Computed values

HSE predicts that Sr3GeO (space group Pnma) has a calculated Eg of 0.8 eV.
HSE gives Tl4CdHgSe4 (space group P2/m) a calculated Eg of 1.4 eV.
HISS+SOC predicts that the Cl6CsMgTl (11-20) surface (space group P312) (6.6-Å-thick slab) has a calculated Eg of 3.9 eV.
HSE gives the La2N2Pt (001) surface (space group I4/mmm) (12.6-Å-thick slab) a calculated Eg of 0.2 eV.
HSE gives La3NiPt2Sn3 (space group P-62m) a calculated Eg of 0.0 eV.
sX-LDA gives Al2Se4Te (space group I4/m) a calculated Eg of 1.9 eV.
HSE predicts that Ag2Cu4Ni (space group I4mm) has a calculated Eg of 0.0 eV.
HSE predicts that the Al2SrTe4 (100) surface (space group I422) (4.1-Å-thick slab) has a calculated Eg of 3.0 eV.
GGA-PBEsol predicts that the filled beta-Mn-type Mo3NPd2 (001) surface (6.8-Å-thick slab) has a calculated Eg of 0.0 eV.
HSE predicts that CuGeHfSi (space group P4/nmm) has a calculated Eg of 0.0 eV.
HSE gives the PTeY2 (11-20) surface (space group P63/mmc) (6.1-Å-thick slab) a calculated Eg of 0.0 eV.
PBEsol+DMFT predicts that the Co5MoTi6 (001) surface (space group Immm) (6.3-Å-thick slab) has a calculated Eg of 0.0 eV.
DFT-LDA predicts that a (101) film of VCu2 (about 10 Å thick ({331} on the underlying cubic axes), with Au for the outermost Cu) has a calculated Eg of 0.0 eV.
M08-SO predicts that B2Ba2CaS4Se2 (space group P-1) has a calculated Eg of 4.7 eV.
HSE predicts that the Au2Ca2PSb (11-20) surface (space group P3m1) (8.9-Å-thick slab) has a calculated Eg of 1.2 eV.
vdW-DF-cx predicts that Pb2CdSTe2 (space group P-3m1) has a calculated Eg of 0.3 eV.